Simulation summary

## otherwise H-terminated Si(110), band of the bend of H bonded to two Si (one mode per cell) at the reacting site after the step SiH2Cl* → SiH* + HCl(g) (at two bonded surface atoms (Ge-SiH2Cl and Ge-H)), 1.3 nm² per periodic cell
r2SCAN+rVV10 results
remark: the product may have lower forms
share of the named motion in the band: 75 %

## α-cristobalite SiO2(101) slab bearing 4.9 single silanols (≡Si-OH) per square nanometer of surface, band of the bend of CH bonded to two C and Ru (mixed with the C-C stretch of CH bonded to two C and Ru; umbrella of CH3 bonded to C; the highest in wavenumber of 5 such; 2 modes per cell) at the reacting site after the step O-H* + Ru(EtCp)(dmpd) → O-Ru(EtCp)* + Hdmpd (dmpd = 2,4-dimethylpentadienyl), 1.6 nm² per periodic cell
r2SCAN+rVV10 results
remark: the product may have lower forms
share of the named motion in the band: 36 %

## β-Si3N4(0001) functionalized with NH2 at 6.0/nm² and NH at 6.0/nm², band of the bend of NH bonded to two Si (the lower in wavenumber of 2 such; one mode per cell) at the reacting site before the step N-H* + SiMe2(NMe2)2 → N-SiMe(NMe2)2* + CH4, 1.5 nm² per periodic cell
r2SCAN+rVV10 results
remark: less sure, as it couples to atoms that were held
share of the named motion in the band: 80 %

## hydroxylated (-111)-oriented monoclinic HfO2 surface with 2.3 × 10¹⁴ terminal and 2.3 × 10¹⁴ bridging OH per cm², band of the skeletal bend at Hf bonded to five O (mixed with the Hf-O stretch of O bonded to C and two Hf; the lower in wavenumber of 2 such; 2 modes per cell) at the reacting site after the step O-H* + Hf(OMe)4 → O-Hf(OMe)3* + MeOH, 1.3 nm² per periodic cell
r2SCAN+rVV10 results
remark: the product may have lower forms; less sure, as it couples to atoms that were held
share of the named motion in the band: 44 %